DFT results

Within DFT-r2SCAN, an N vacancy with added Cl near the interface of SiO2 on GaN(1-100) (0.5 Å into the GaN from interface 1) (remark: one site in one model; one charge is only metastable; includes a wider rearrangement of the stack; its depth differs with its charge; the same calculation in HSE06 missed its lab check) is found to have a transition level above valence band of GaN (+2/+1) of 2.65 eV.
Within DFT-r2SCAN, V_Ga close to the coherent Al<sub>0.25</sub>Ga<sub>0.75</sub>N/GaN(0001) heterointerface, Al<sub>0.25</sub>Ga<sub>0.75</sub>N strained to GaN (GaN (000-1) N-face against Al<sub>0.25</sub>Ga<sub>0.75</sub>N, interface 2, 6.1 Å into Al<sub>0.25</sub>Ga<sub>0.75</sub>N, site bonded to 4 N) (remark: one site in one model; one charge is only metastable; a broken-symmetry spin state; the same calculation in HSE06 missed its lab check) is found to have a transition level above valence band of GaN (+1/0) of -0.07 eV.
an N vacancy near the interface of Al2SiO5 on GaN(0001) (4.1 Å into the GaN from interface 1, the Ga face, (0001), of GaN against Al2SiO5, at a site bonded to 4 Ga) was studied in DFT-r2SCAN (remark: one site in one model; the same calculation in HSE06 missed its lab check), where its transition level above valence band of GaN (+1/0) equals 2.28 eV.
Within DFT-r2SCAN, the C_N substitutional defect near the Si<sub>3</sub>N<sub>4</sub>/GaN interface, polar-face model (depth 3.9 Å in the GaN, Ga-polar (0001) face against Si<sub>3</sub>N<sub>4</sub>, interface 1) (remark: one site in one model; the same calculation in HSE06 missed its lab check) is found to have a transition level above valence band of GaN (0/-1) of 0.51 eV.
an O vacancy with added H near the interface of HfO2 on GaN(0001) (0.8 Å into the amorphous HfO2 from interface 1, the Ga face, (0001), of GaN against HfO2) was studied in DFT-r2SCAN (remark: one site in one model; one charge is only metastable; includes a wider rearrangement of the stack; the same calculation in HSE06 missed its lab check), where its transition level above valence band of GaN (+1/0) equals 3.78 eV.
Within HISS, an N vacancy with added F near the interface of Al2O3 on GaN(0001) (0.9 Å into the GaN from interface 2, the N face, (000-1), of GaN against Al2O3) (remark: one site in one model; a metastable level in HSE06; the same calculation in HSE06 missed its lab check) is found to have a transition level above valence band of GaN (+2/+1) of 3.76 eV and a transition level above valence band of GaN (+1/0) of 2.66 eV.
V_Ga close to the coherent Al<sub>0.5</sub>Ga<sub>0.5</sub>N/GaN(0001) heterointerface, Al<sub>0.5</sub>Ga<sub>0.5</sub>N strained to GaN (GaN (000-1) N-face against Al<sub>0.5</sub>Ga<sub>0.5</sub>N, interface 2, 3.5 Å into Al<sub>0.5</sub>Ga<sub>0.5</sub>N, site bonded to 4 N) was studied in TASK (remark: one site in one model; one charge is only metastable; a broken-symmetry spin state; the same calculation in HSE06 missed its lab check), where its transition level above valence band of GaN (+1/0) equals -0.17 eV.